Simulation summary

According to MACE-MPA-0 (machine-learned potential), Sr2PbSnO6 (P4/mmm) has a lowest optical phonon at the zone centre (negative if imaginary) of -79.38 cm⁻¹.
According to MACE-MPA-0+D3(BJ) (machine-learned potential), Ag2HgSiTe4 (I-42m) has a lowest optical phonon at the zone centre (negative if imaginary) of 23.85 cm⁻¹.